Calculated properties

crystal  symmetry  method  remark  result
Co2V2O7  #12  r²SCAN+U  -  maximum on-site magnetic moment 2.56 μ_B; saturation magnetization 0.00 T; energy gain of the FM state over the most stable alternative spin configuration -46 meV per magnetic atom
LiEuBeF5  #143  r2SCAN  the magnetic order is undecided  maximum on-site magnetic moment 6.83 μ_B; saturation magnetization 0.94 T; energy gain of the FM state over the most stable alternative spin configuration 0.0 meV per magnetic atom
TiVBe3  P4/mmm  r2SCAN  -  maximum on-site magnetic moment 0.57 μ_B; saturation magnetization 0.00 T; abs((N_↑ − N_↓)/(N_↑ + N_↓)) at E_F 0.0 %; energy gain of the FM state over the most stable alternative spin configuration -5 meV per magnetic atom
CuCr5S8  Cm  r2SCAN  -  maximum on-site magnetic moment 2.70 μ_B; saturation magnetization 0.00 T; energy gain of the FM state over the most stable alternative spin configuration -14 meV per magnetic atom
Rb2CdPdF6  #225  r2SCAN  -  maximum on-site magnetic moment 1.40 μ_B; saturation magnetization 0.00 T; energy gain of the FM state over the most stable alternative spin configuration -22 meV per magnetic atom
La2AgAl  #225  r2SCAN  the magnetic order is undecided  maximum on-site magnetic moment 0.08 μ_B; saturation magnetization 0.04 T; abs((N_↑ − N_↓)/(N_↑ + N_↓)) at E_F 27 %; energy gain of the FM state over the most stable alternative spin configuration 2 meV per magnetic atom
FeSc2CrN4  Fmmm  HSE06+D3  -  maximum on-site magnetic moment 3.86 μ_B; saturation magnetization 0.00 T
NaFePO4  #62  r2SCAN  -  maximum on-site magnetic moment 3.36 μ_B; saturation magnetization 0.00 T; energy gain of the FM state over the most stable alternative spin configuration -5 meV per magnetic atom
SrLaNi2O6  R32  r2SCAN  -  maximum on-site magnetic moment 0.65 μ_B; saturation magnetization 0.11 T; abs((N_↑ − N_↓)/(N_↑ + N_↓)) at E_F 98 %; energy gain of the FM state over the most stable alternative spin configuration 29 meV per magnetic atom
Ca2BC2  I4/mmm  r2SCAN  -  maximum on-site magnetic moment 0.03 μ_B; saturation magnetization 0.03 T; abs((N_↑ − N_↓)/(N_↑ + N_↓)) at E_F 26 %
KVMoF6  #47  r²SCAN+rVV10  -  maximum on-site magnetic moment 2.20 μ_B; saturation magnetization 0.00 T; energy gain of the FM state over the most stable alternative spin configuration -111 meV per magnetic atom
OsOF3  P42/mnm  r²SCAN+rVV10  -  maximum on-site magnetic moment 0.97 μ_B; saturation magnetization 0.00 T; energy gain of the FM state over the most stable alternative spin configuration -177 meV per magnetic atom